First-principles data

crystal	space group	theory	result
orthorhombic Al3Ca2H3O8	Cmce, #64	DFT (r2SCAN)	me*[010] 0.44 m_0; electron effective mass along [001] 0.44 m_0; electron effective mass me* along the a direction 0.46 m_0
MgCoSb	P4/nmm	DFT (r2SCAN)	net spin moment 0.0 μB/atom